{"compound": "AgGaSn₃", "space_group": "C2/m", "method": "r2SCAN", "imaginary dielectric function ε_2 (interband only) at 0.5 eV": 104, "imaginary dielectric function ε_2 (interband only) at 0.75 eV": 81, "imaginary dielectric function ε_2 (interband only) at 1 eV": 71, "imaginary dielectric function ε_2 (interband only) at 1.25 eV": 54, "imaginary dielectric function ε_2 (interband only) at 1.5 eV": 43, "imaginary dielectric function ε_2 (interband only) at 2 eV": 27}
{"compound": "SeBr2", "space_group": "Fd-3m", "method": "r2SCAN+rVV10", "imaginary dielectric function ε_2 (interband only) at 0.5 eV": 0.00, "imaginary dielectric function ε_2 (interband only) at 0.75 eV": 0.00, "imaginary dielectric function ε_2 (interband only) at 1 eV": 1.0, "imaginary dielectric function ε_2 (interband only) at 1.25 eV": 6.3, "imaginary dielectric function ε_2 (interband only) at 1.5 eV": 7.9, "imaginary dielectric function ε_2 (interband only) at 2 eV": 12}
{"compound": "BaPd₂As₂", "space_group": "I4/mmm", "method": "r2SCAN", "imaginary dielectric function ε_2 (interband only) at 0.5 eV": 30, "imaginary dielectric function ε_2 (interband only) at 0.75 eV": 24, "imaginary dielectric function ε_2 (interband only) at 1 eV": 16, "imaginary dielectric function ε_2 (interband only) at 1.25 eV": 13, "imaginary dielectric function ε_2 (interband only) at 1.5 eV": 13, "imaginary dielectric function ε_2 (interband only) at 2 eV": 9.9}
{"compound": "Ta2PdSe2S4", "space_group": "C2/m", "method": "r2SCAN+rVV10", "imaginary dielectric function ε_2 (interband only) at 3 eV": 11, "imaginary dielectric function ε_2 (interband only) at 5 eV": 10}
{"compound": "LaCo₄Cu", "space_group": "P-6m2", "method": "r2SCAN", "imaginary dielectric function ε_2 (interband only) at 3 eV": 12, "imaginary dielectric function ε_2 (interband only) at 5 eV": 7.8}
{"compound": "ordered In₀.₂₅Ga₀.₅Al₀.₂₅", "space_group": "Pmmm", "method": "r2SCAN", "imaginary dielectric function ε_2 (interband only) at 3 eV": 6.1, "imaginary dielectric function ε_2 (interband only) at 5 eV": 1.5}
{"compound": "La₅YGa₆", "space_group": "Cmmm", "method": "r2SCAN", "imaginary dielectric function ε_2 (interband only) at 0.5 eV": 11, "imaginary dielectric function ε_2 (interband only) at 0.75 eV": 27, "imaginary dielectric function ε_2 (interband only) at 1 eV": 44, "imaginary dielectric function ε_2 (interband only) at 1.25 eV": 50, "imaginary dielectric function ε_2 (interband only) at 1.5 eV": 40, "imaginary dielectric function ε_2 (interband only) at 2 eV": 24}
{"compound": "Sc₆Sn₂P", "space_group": "P-62m", "method": "r2SCAN", "imaginary dielectric function ε_2 (interband only) at 3 eV": 11, "imaginary dielectric function ε_2 (interband only) at 5 eV": 8.5}
{"compound": "La2YS3", "space_group": "P-3m1", "method": "r2SCAN", "imaginary dielectric function ε_2 (interband only) at 0.5 eV": 20, "imaginary dielectric function ε_2 (interband only) at 0.75 eV": 6.4, "imaginary dielectric function ε_2 (interband only) at 1 eV": 3.3, "imaginary dielectric function ε_2 (interband only) at 1.25 eV": 2.1, "imaginary dielectric function ε_2 (interband only) at 1.5 eV": 1.8, "imaginary dielectric function ε_2 (interband only) at 2 eV": 1.9}
{"compound": "Sc₄RhAg", "space_group": "F-43m", "method": "r2SCAN", "imaginary dielectric function ε_2 (interband only) at 0.5 eV": 73, "imaginary dielectric function ε_2 (interband only) at 0.75 eV": 35, "imaginary dielectric function ε_2 (interband only) at 1 eV": 29, "imaginary dielectric function ε_2 (interband only) at 1.25 eV": 29, "imaginary dielectric function ε_2 (interband only) at 1.5 eV": 22, "imaginary dielectric function ε_2 (interband only) at 2 eV": 26}
{"compound": "Ca4YSe5", "space_group": "I4/mmm", "method": "r2SCAN+rVV10", "imaginary dielectric function ε_2 (interband only) at 3 eV": 0.14, "imaginary dielectric function ε_2 (interband only) at 5 eV": 6.7}
{"compound": "V4AuGeN2", "space_group": "P-6m2", "method": "r2SCAN", "imaginary dielectric function ε_2 (interband only) at 0.5 eV": 73, "imaginary dielectric function ε_2 (interband only) at 0.75 eV": 58, "imaginary dielectric function ε_2 (interband only) at 1 eV": 50, "imaginary dielectric function ε_2 (interband only) at 1.25 eV": 49, "imaginary dielectric function ε_2 (interband only) at 1.5 eV": 35, "imaginary dielectric function ε_2 (interband only) at 2 eV": 24}
{"compound": "YAu₄Si₂", "space_group": "Cmmm", "method": "r2SCAN", "imaginary dielectric function ε_2 (interband only) at 0.5 eV": 49, "imaginary dielectric function ε_2 (interband only) at 0.75 eV": 43, "imaginary dielectric function ε_2 (interband only) at 1 eV": 32, "imaginary dielectric function ε_2 (interband only) at 1.25 eV": 26, "imaginary dielectric function ε_2 (interband only) at 1.5 eV": 18, "imaginary dielectric function ε_2 (interband only) at 2 eV": 16}
{"compound": "IrPt3Ge4", "space_group": "Pm", "method": "r2SCAN", "imaginary dielectric function ε_2 (interband only) at 0.5 eV": 37, "imaginary dielectric function ε_2 (interband only) at 0.75 eV": 20, "imaginary dielectric function ε_2 (interband only) at 1 eV": 18, "imaginary dielectric function ε_2 (interband only) at 1.25 eV": 17, "imaginary dielectric function ε_2 (interband only) at 1.5 eV": 20, "imaginary dielectric function ε_2 (interband only) at 2 eV": 18}
{"compound": "ScMgIn", "space_group": "P6₃/mmc", "method": "r2SCAN", "imaginary dielectric function ε_2 (interband only) at 0.5 eV": 27, "imaginary dielectric function ε_2 (interband only) at 0.75 eV": 24, "imaginary dielectric function ε_2 (interband only) at 1 eV": 29, "imaginary dielectric function ε_2 (interband only) at 1.25 eV": 35, "imaginary dielectric function ε_2 (interband only) at 1.5 eV": 31, "imaginary dielectric function ε_2 (interband only) at 2 eV": 22}
{"compound": "Sc₂MgAl", "space_group": "P4/mmm", "method": "r2SCAN", "imaginary dielectric function ε_2 (interband only) at 3 eV": 9.5, "imaginary dielectric function ε_2 (interband only) at 5 eV": 8.1}